crystal, space group, system, theory, remark, result
rutile TiO2 supercell (12 formula units) with 2 Mg and 4 Sb substituting for Ti atoms, -, "lowest arrangement found, stress-free, space group Pmmn", DD-PBE0 on r2SCAN+rVV10 geometries, not checked against measurements, theoretical band gap 3.88 eV
"AlN(10-10), with one OH on each top Al and one H on each top N", -, "band of the bend of NH bonded to three Al (the higher in wavenumber of 2 such; one mode per cell) at the reacting site before the step O-H* + MoO2Cl2 → O-MoO2Cl* + HCl, 0.9 nm² cell", DFT-PBEsol, not checked against measurements, "infrared intensity (per cell, field normal to the surface) 0.0 km/mol"
outward F diffusion at W(110), -, "subsurface (up to 2.15 Å deep) → surface, most stable site of each, for the weakest-bound F at 10.5 atoms/nm² (6/cell), others still adsorbed", rev-vdW-DF2 + harmonic transition-state theory, not checked against measurements; the saddle leads to a state with another adatom moved, log10 of the rate constant in s⁻¹ (200 °C) 11.6; log10 of the rate constant in s⁻¹ (300 °C) 11.9; log10 of the rate constant in s⁻¹ (400 °C) 12.0
Si vacancy with added 3 H near the interface of HfO2/SiO2 on Si0.75Ge0.25(001) strained to Si, -, "3.1 Å into the Si0.75Ge0.25 from interface 1, its upper (001) face against SiO2", DFT-HSE06, one site in one model; a nearby site is lower; a lower state of another sort isn't counted; not checked against measurements, binding energy (positive if bound) relative to 3 free H atoms (charge -1 before and after) 8.99 eV
gaseous EtCOOH, -, name: propionic acid, binary-encounter-Bethe (BEB) theory on G0W0 levels//ωB97X-D3(BJ), not checked against measurements, total electron-impact ionization cross section at 12 eV 0.0722 Å²; total electron-impact ionization cross section at 15 eV 0.735 Å²; total electron-impact ionization cross section at 20 eV 2.84 Å²; total electron-impact ionization cross section at 30 eV 6.38 Å²; total electron-impact ionization cross section at 50 eV 9.68 Å²; total electron-impact ionization cross section at 70 eV 10.6 Å²
the gas-phase reaction IrI3 → IrI2 + I, -, -, a collision-limit estimate on CCSD(T)//PBE0-D3(BJ) with Lindemann falloff, not checked against measurements; the program warned about an electronic state; a ground state's spin is unsure; spin-orbit coupling is treated only roughly, "log10 of an upper bound on the rate constant in s⁻¹ (300 °C, in 100 Pa of N2) -2.7"
zinc-blende InP, F-43m, "Mg on In's site next to a vacancy of P, in its lowest form at each charge", DFT-r2SCAN, -, "lowest principal value of the elastic dipole (positive if it expands the crystal) (charge +2, Fermi level at the valence band top) 7.8 eV; middle principal value of the elastic dipole (positive if it expands the crystal) (charge +2, Fermi level at the valence band top) 9.9 eV; highest principal value of the elastic dipole (positive if it expands the crystal) (charge +2, Fermi level at the valence band top) 9.9 eV"
Al, Fm-3m, "Br trapped at a vacancy, Br next to 12 Al", DFT-r2SCAN, -, vibrational energy ħω of Br in the fixed host (lowest of three modes) 10 meV; vibrational energy ħω of Br in the fixed host (middle of three modes) 10 meV; vibrational energy ħω of Br in the fixed host (highest of three modes) 10 meV
Cl2/bixbyite-In2O3(111) (clean surface), -, "coverage 0.56 per nm², reacted: split into Cl (on O) and Cl (on In), 1 Cl-Cl bond opened", rev-vdW-DF2//r2SCAN+rVV10, not checked against measurements; other products may be lower, reactive adsorption energy from the gas (negative if exothermic) -1.69 eV
CH3/Rh(100), -, surface cell area 1.16 nm², rev-vdW-DF2, "the surface itself rearranges; at best metastable in rev-vdW-DF2; a forced packing, past saturation", mean adsorption energy per adsorbate (negative if bound) (13.8 per nm²) -1.09 eV
gaseous MgCp(vinyl)⁺, -, "doublet, cation of: (cyclopentadienyl)(vinyl)magnesium", ωB97X-D3(BJ), -, Hirshfeld charge on the Mg atom 0.65 e; Hirshfeld charge on the cyclopentadienyl ligand -0.03 e; Hirshfeld charge on the vinyl ligand 0.39 e; Hirshfeld spin population on the Mg atom 0.07; Hirshfeld spin population on the cyclopentadienyl ligand 0.01; Hirshfeld spin population on the vinyl ligand 0.92
chromium substituted on the hafnium site at the 180° domain wall on (010) in ferroelectric Pca2_1 Hf0.5Zr0.5O2, -, "Pbca-like wall with tetragonal mode reversed and polar layers in registry, layered cation order along c, q = -1, defect at (0, 0, 0) in the nonpolar parent cell, one defect per 53 Å² of wall, wall motion with O passing through the cation plane", r2SCAN+rVV10, "not checked against measurements; uncorrected for its images' field, which can attract the wall", barrier for the wall to step through the defect (easier direction) 0.782 eV; barrier for the wall to step through the defect (harder direction) 0.916 eV; highest overall climb for the wall to pass the defect (easier direction) 0.906 eV; highest overall climb for the wall to pass the defect (harder direction) 0.916 eV
amorphous In-Zn oxide (In:Zn = 5:1), -, "In atom (bonded to 6 O at 2.17 to 2.23 Å), defect-free, quenched sample 3", r2SCAN with semicore states, "such values missed their lab check, which had only other elements; a learned potential made the glass", quadrupole coupling C_Q of ¹¹⁵In 98 MHz
bilayer WSSe with the Se–Se interface (S–W–Se/Se–W–S) and AbA BcB stacking, -, "biaxially strained by +4%, stacking written from the bottom layer up, anion sites capitalized", optB86b-vdW, not checked against measurements, valence band maximum relative to the vacuum above -5.631 eV; conduction band minimum relative to the vacuum above -4.857 eV
amorphous phase of InGaZnO4 (3 K/ps quench), -, "In atom (neighbours O at 2.06, 2.08, 2.14, 2.22 and 2.34 Å; nearest metal Ga at 3.03 Å; 4.93 Å from the defect) at an O vacancy holding one H (charge 0; as H on metal; the missing O was bonded to 2 In and 1 Zn; nearest metals In at 1.9 Å, In at 2.1 Å, Zn at 2.1 Å, Ga at 3.3 Å and Zn at 3.4 Å)", LAK on r2SCAN geometries, a learned potential made the glass; it may ionize in a larger cell; this form is never the stable one in HSE06, net s spin on the atom (in its PAW sphere) 0.005 electrons; net p spin on the atom (in its PAW sphere) 0.001 electrons; net d spin on the atom (in its PAW sphere) 0.000 electrons
amorphous In-Ga-Zn oxide (In:Ga:Zn = 1:2:1), -, "Zn atom (with a share of the trapped electrons; neighbours O at 1.93, 2.00 and 2.05 Å; nearest metal Zn at 2.53 Å; 3.89 Å from the defect) at interstitial H (charge -1; as a hydroxyl; nearest metals Ga at 2.5 Å, In at 2.7 Å, In at 3.0 Å, Ga at 3.1 Å and Zn at 3.1 Å)", r2SCAN ΔSCF, "not checked against measurements; a learned potential made the glass; it may ionize in a larger cell; metals trap two of the electrons, and in HSE06 such forms are almost never as stable as charge +1; without the cell's charged background, about 0.2 eV higher per unit of positive charge", core-level Zn 2p binding-energy shift (relative to its element's mean in the defect-free film) -0.59 eV